Simulation summary

## Ca3Au8Sb [R3m, no. 160]
r2SCAN meta-GGA results
ε_1 at 633 nm: -7.6
imaginary dielectric function ε_2(633 nm): 17

## Mn2SnS4 [P2/m, no. 10]
r2SCAN meta-GGA results
density of states at the Fermi level: 0.20 per eV per atom

## C13H21NO2 [P-1, no. 2]
r2SCAN + SOC results
valence-band spin splitting Δ_v: 0.00 meV
spin-splitting coefficient α_VB: 0.00 eV Å
spin-splitting energy ΔE (CB): 0.00 meV
conduction-band spin-splitting coefficient α: 0.00 eV Å

## LaMgAu2Zn [I-4m2, no. 119]
r2SCAN meta-GGA results
density of states at the Fermi level: 0.58 per eV per atom

## LiCoPaO4 [Imma]
r2SCAN+U results
E_hull: 115 meV/atom
mass density: 6.58 g/cm³
DFT+SOC formation energy: -2.753 eV/atom

## La6SbSe3S2 [C2/m, no. 12]
r2SCAN+rVV10 results
E_F-referenced center of mass of the occupied Sb 5p partial DOS: -2.49 eV
n(Se 4p) per atom summed over filled states: 4.5
E_F-referenced center of mass of the occupied Se 4p partial DOS: -4.32 eV
n(S 3p) per atom summed over filled states: 4.5
E_F-referenced center of mass of the occupied S 3p partial DOS: -4.68 eV

## Rb3Tl3As2 [Cmcm]
r2SCAN+rVV10 results
mean Bader effective charge Q_B of Rb: 0.72 e
mean Bader effective charge Q_B of Tl: -0.04 e
mean Bader effective charge Q_B of As: -1.02 e

## Li3CuI4 [I-42m, no. 121]
r2SCAN+rVV10 results
mean Bader effective charge Q_B of Li: 0.89 e
mean Bader effective charge Q_B of Cu: 0.39 e
mean Bader effective charge Q_B of I: -0.76 e